At the DFT-r2SCAN level, KB₂H₇ in Pbca shows a mean atomic volume of 10.8 Å3/atom.